DFT results

Crystal & Space group & Case & Functional & Result \\
\hline
In$_3$AlAs$_2$Bi$_2$ & P3m1 & cell parameters taken from In$_3$AlAs$_2$Sb$_2$ & r²SCAN & mean density of states in a window of roughly ±0.2 eV centred on E$_F$ 0.079 states/eV per atom \\
Sn$_2$BiSbS$_5$ & R3m & - & r²SCAN+rVV10 & mean density of states in a window of roughly ±0.2 eV centred on E$_F$ 0.085 states/eV per atom \\
Ti$_2$CGe MAX phase & - & under biaxial strain of +1.5% in the (10$\bar{1}$0) plane, other dimensions fixed & HSE03 & mean density of states in a window of roughly ±0.2 eV centred on E$_F$ 0.326 states/eV per atom; total energy per atom referenced to zero strain 7.722 meV atom⁻¹; half-trace of the in-plane stress tensor (compression negative) 6.036 GPa \\
HfTa$_2$NbC$_4$ & Pmm2 & cell parameters taken from HfTa$_2$VC$_4$ & HSE & mean density of states in a window of roughly ±0.2 eV centred on E$_F$ 0.261 states/eV per atom \\
MgAuGa & F-43m & - & HSE & mean density of states in a window of roughly ±0.2 eV centred on E$_F$ 0.342 states/eV per atom; ⟨v$_F$⟩ 11.82 10⁵ m/s \\
TiAgAl2 & P4/mmm & - & WC & mean density of states in a window of roughly ±0.2 eV centred on E$_F$ 0.565 states/eV per atom; ⟨v$_F$⟩ 3.731 10⁵ m/s \\
Zn$_5$GaSn & P4/mmm & - & r²SCAN & mean density of states in a window of roughly ±0.2 eV centred on E$_F$ 0.319 states/eV per atom \\
Ge$_2$S$_2$SeTe & P3m1 & - & r²SCAN+rVV10 & mean density of states in a window of roughly ±0.2 eV centred on E$_F$ 0.410 states/eV per atom \\